Computed values

| compound | symmetry | system | theory | remark | calculated Eg [eV] |
|---|---|---|---|---|---|
| Ba3Cd2As4 | C2/m | -3.6% uniaxial strain along [010] | PBE+D3 | - | 0.00 |
| cubic IrCo3 | Pm-3m | in the TaCo3 lattice | PBE | - | 0.00 |
| orthorhombic Cu3NbSe2S2 | Cmm2 | - | GLLB-SC | - | 2.45 |
| monoclinic IrRhCo2 | Cm | -1% [010] uniaxial strain | TPSS | - | 0.00 |
| orthorhombic ZrSi3O8 | Fmm2 | - | HSE06@PBE | - | 6.54 |
| Y6AlGaC2 | Fm-3m | - | HSE06 | - | 0.00 |
| monoclinic TaVNb2O10 | Cm | pressure: 5 GPa | HSE06 | doubtful: the cells may differ in a second way, such as a distortion that only some of them made, so their differences needn't come from the stated change | 2.54 |
| HfZr3O8 | P-4m2 | - | GW (G0W0 from PBE) | - | 5.65 |